Simulation summary

compound	symmetry	case	theory	remark	result
indium adatom on free-standing single-layer 1T-SnS2	-	-	HSE06	-	stable defect charge q (E_F = midgap) 1 e; highest thermodynamically stable charge state 1 e; lowest accessible stable charge state q 0.00 e
RuAl	Pm-3m	S trapped at a vacancy of Al	r2SCAN+rVV10 on rescaled r2SCAN geometries	not checked against measurements; the lone vacancy reconstructs, with one Ru atom moved from its own site to a site of Al	common logarithm of the vacancy content per matrix atom that puts half of the S in S–vacancy complexes at 100 °C -73.7; common logarithm of the vacancy content per matrix atom that puts half of the S in S–vacancy complexes at 400 °C -40.8; common logarithm of the vacancy content per matrix atom that puts half of the S in S–vacancy complexes at 800 °C -25.5
gas-phase reaction Ba(OEt)2 → Ba(OH)(OEt) + C2H4	-	-	transition-state theory on CCSD(T)//PBE0-D3(BJ)	not checked against measurements	base-10 logarithm of the high-pressure limiting rate constant (in s⁻¹) at 200 °C -14.1; base-10 logarithm of the high-pressure limiting rate constant (in s⁻¹) at 300 °C -9.3; base-10 logarithm of the high-pressure limiting rate constant (in s⁻¹) at 400 °C -5.9
cubic carbon (C)	No. 227	uniaxial tension along [100] superimposed on a constant hydrostatic pressure of 8 GPa, other stress components relaxed, stress and strain relative to the hydrostatic state	r2SCAN	-	tensile stress (true) at 1% extension 11.2 GPa; tensile stress (true) at 2.5% extension 27.6 GPa; tensile stress (true) at 5% extension 54.0 GPa; tensile stress (true) at 7.5% extension 79.0 GPa; tensile stress (true) at 10% extension 102.3 GPa; tensile stress (true) at 12.5% extension 123.9 GPa
1T-cobalt ditelluride	-	r²SCAN geometry	HSE06 + Boltzmann transport with a constant mean free path	the same calculation in r2SCAN missed its lab check; without dispersion, so weakly bound layers or chains may lie too far apart; so anisotropic that a polycrystal's value can lie far from the mean	295 K Hall concentration (unsigned, from the mean Hall coefficient) 1.84 ×10²² cm⁻³; ratio of Hall mobility to mean free path (in nm) at 295 K 2.13 cm²/(V s)
gaseous Mo(CO)2(PF3)	-	name: dicarbonyl(trifluorophosphine)molybdenum	B2GP-PLYP-D3(BJ)//ωB97X-D3(BJ)	not checked against measurements	VIE 8.60 eV; IP_ad 8.27 eV; VEA 1.35 eV; adiabatic electron affinity 1.48 eV; E(neutral) − E(anion) at the anion's equilibrium geometry 1.53 eV
amorphous SiO2	-	reaction Si-O + NH3 → Si-NH2 + H-O of one molecule with one Si-O bond, at one 1.63 Å bond picked as typical, with the attacked Si bonded to 4 O, and the leaving O to 2 Si at an angle of 125° to the bond	transition-state theory on r2SCAN+rVV10	not checked against measurements; a learned potential made the glass; rough, as the saddle's unstable mode wasn't resolved; no tunnelling or back reaction	pre-exponential factor including the ZPE term at 900 °C (log10 of the value in s⁻¹) 11.3
unsupported 6-cation-layer ZrO2 (010) slab cleaved from the antipolar Pbca phase	-	indices based on a 10.1 × 5.3 × 5.1 Å unit cell, +3% in-plane biaxial strain, no adsorbates	r2SCAN+rVV10	the same calculation in HSE06 missed its lab check; it may have no barrier to the lower form; only metastable; the k-mesh can miss a band edge	ionisation potential from the bulk valence band maximum averaged over the two faces 8.12 eV